Simulation summary

DFT (PBEsol) run on Ta₂SnSiC₄ in P3m1, 1 + 1 superlattice finished: density = 8.520 g/cm³, mean distance to the nearest neighbour = 2.032 Å, lattice constant a = 3.329 Å, lattice constant c = 11.30 Å, mean distance from Si to its 4 nearest neighbours = 1.966 Å, mean distance from Sn to its 4 nearest neighbours = 2.157 Å
DFT (PBE) run on CoNiPd in P3m1 finished: density = 9.843 g/cm³, mean distance to the nearest neighbour = 2.508 Å, lattice constant a = 2.633 Å, lattice constant c = 6.297 Å, mean distance from Pd to its 12 nearest neighbours = 2.649 Å
DFT (PBEsol) run on Sn₆SiGe in P4̄m2, 2 + 2 superlattice finished: density = 5.406 g/cm³, mean distance to the nearest neighbour = 2.694 Å, lattice constant a = 4.447 Å, lattice constant c = 25.26 Å, mean distance from Si to its 4 nearest neighbours = 2.644 Å, mean distance from Ge to its 4 nearest neighbours = 2.676 Å
DFT (PBE) run on BiSb in P2₁/m, 2 + 2 superlattice finished: density = 7.932 g/cm³, mean distance to the nearest neighbour = 3.006 Å, lattice constant a = 6.528 Å, lattice constant b = 4.476 Å, lattice constant c = 9.510 Å, β of the conventional cell = 94.75 °; vs measured: BiSb (R-3m): density = 8.392 g/cm³ (284.15 K, specific gravity of Bi-Sb alloy)